Simulation summary

* gaseous Mo(SiBrF2)Br3: ωB97M-V//ωB97X-D3(BJ) (remark: the singlet is spin-contaminated, so the true gap may be twice this) singlet energy relative to the triplet 37.1 kJ mol⁻¹